First-principles data

Formula & Case & Method & Remark & Bond dissociation energy D_0 [eV] \\
\hline
cleavage of the Sn(OH)2–H bond in gas-phase SnH(OH)2 & - & r²SCAN-D4//ωB97X-D3(BJ) & not checked against measurements & 1.02 \\
TaCl$_4$ + NH$_2$ dissociation channel of the isolated TaCl$_4$(NH$_2$) molecule & - & ωB97M-V//ωB97X-D3(BJ) & not checked against measurements & 3.58 \\
the gas-phase dissociation Te(OH)(OMe) → Te(OMe) + OH & - & r²SCAN-D4//ωB97X-D3(BJ) & not checked against measurements & 2.76 \\
the gas-phase dissociation CrOBr → CrO + Br & - & PBE0-D3(BJ)//ωB97X-D3(BJ) & not checked against measurements & 3.65 \\
gas-phase dissociation ZnH(OEt) → ZnH + OEt & - & CCSD(T)//ωB97X-D3(BJ) & not checked against measurements; a structure keeps a stray imaginary mode & 3.93 \\
Ni(CO)$_3$ + PF$_3$ dissociation channel of the isolated Ni(CO)$_3$(PF$_3$) molecule & - & ωB97M-V//ωB97X-D3(BJ) & not checked against measurements & 1.07 \\
I atom loss from gaseous CBr$_3$I to form CBr$_3$ & - & PBE0-D3(BJ)//ωB97X-D3(BJ) & not checked against measurements & 1.56 \\
gas-phase dissociation Si(NMe2)3(OH) → Si(NMe2)3 + OH & - & r²SCAN-D4//ωB97X-D3(BJ) & not checked against measurements & 5.44 \\
gas-phase dissociation MoCl2(OMe) → MoCl2 + OCH3 & - & ωB97M-V//ωB97X-D3(BJ) & not checked against measurements & 3.79 \\
Mo(NH$_2$) + NH$_2$ dissociation channel of the isolated Mo(NH$_2$)$_2$ molecule & - & PBE0-D3(BJ)//ωB97X-D3(BJ) & not checked against measurements; a structure keeps a stray imaginary mode & 3.53 \\
H atom loss from gaseous ZrHCl to form ZrCl & - & PBE0-D3(BJ)//ωB97X-D3(BJ) & not checked against measurements; a ground state's spin is unsure & 2.95 \\
gas-phase dissociation n-C3F7OCH3 → CH3OCFCF2CF3 + F & parent molecule: heptafluoropropyl methyl ether & B2GP-PLYP-D3(BJ)//ωB97X-D3(BJ) & not checked against measurements & 5.04 \\
H atom loss from gaseous InHBr to form InBr & - & PBE0-D3(BJ)//ωB97X-D3(BJ) & not checked against measurements & 0.81 \\
F atom loss from gaseous CoF$_2$Cl to form CoFCl & - & ωB97M-V//ωB97X-D3(BJ) & not checked against measurements & 2.86 \\
O atom loss from gaseous OsOF$_2$ to form OsF$_2$ & - & r²SCAN-D4//ωB97X-D3(BJ) & not checked against measurements & 5.88 \\
gas-phase dissociation SnMe2I2 → SnMeI2 + CH3 & - & PBE0-D3(BJ)//ωB97X-D3(BJ) & not checked against measurements & 2.68 \\
gas-phase dissociation Ru(CO)3(NMe3) → Ru(CO)2(NMe3) + CO & - & PBE0-D3(BJ)//ωB97X-D3(BJ) & not checked against measurements & 1.80 \\
the gas-phase dissociation SCl → S + Cl & - & PBE0-D3(BJ)//ωB97X-D3(BJ) & not checked against measurements & 3.04 \\
the gas-phase dissociation SiF2(OEt) → SiF(OEt) + F & - & r²SCAN-D4//ωB97X-D3(BJ) & not checked against measurements & 4.76 \\
the gas-phase dissociation HfHF2 → HfHF + F & - & PBE0-D3(BJ)//ωB97X-D3(BJ) & not checked against measurements & 6.97 \\
gas-phase dissociation ZnEt2(NMe3) → ZnEt(NMe3) + C2H5 & - & B2GP-PLYP-D3(BJ)//ωB97X-D3(BJ) & not checked against measurements & 2.83 \\
gas-phase dissociation RuCpEt(CO)2 → RuCpEt(CO) + CO & - & r²SCAN-D4//ωB97X-D3(BJ) & not checked against measurements & 1.79 \\
gas-phase dissociation RhCp(PMe3) → Rh(PMe3) + Cp & - & ωB97M-V//ωB97X-D3(BJ) & not checked against measurements; a ground state's spin is unsure & 2.90 \\
Br atom loss from gaseous ZrCl$_2$Br to form ZrCl$_2$ & - & r²SCAN-D4//ωB97X-D3(BJ) & not checked against measurements & 4.64 \\
H atom loss from gaseous GeH$_2$(NH$_2$) to form GeH(NH$_2$) & - & ωB97M-V//ωB97X-D3(BJ) & not checked against measurements & 1.64 \\
Br atom loss from gaseous AlF$_2$Br to form AlF$_2$ & - & ωB97M-V//ωB97X-D3(BJ) & not checked against measurements & 4.27 \\
gas-phase fragmentation of C(OH) into atomic carbon and OH & - & CCSD(T)//ωB97X-D3(BJ) & not checked against measurements & 5.44 \\
H atom loss from gaseous BH$_2$(NCO) to form BH(NCO) & - & PBE0-D3(BJ)//ωB97X-D3(BJ) & not checked against measurements & 4.16 \\
gas-phase dissociation Si(NH2)(NMe2) → Si(NH2) + NMe2 & - & ωB97M-V//ωB97X-D3(BJ) & not checked against measurements & 3.78 \\
gas-phase dissociation GeH3Ph → GeH3 + Ph & - & CCSD(T)//ωB97X-D3(BJ) & not checked against measurements & 3.78 \\
reaction CH$_2$FCH=CH$_2$(g) → CH$_2$FCCH$_2$(g) + H(g) & parent molecule: 3-fluoropropene & B2GP-PLYP-D3(BJ)//ωB97X-D3(BJ) & not checked against measurements & 4.58 \\
gas-phase dissociation SiCl2(NMe3) → SiCl(NMe3) + Cl & - & CCSD(T)//ωB97X-D3(BJ) & not checked against measurements & 4.42 \\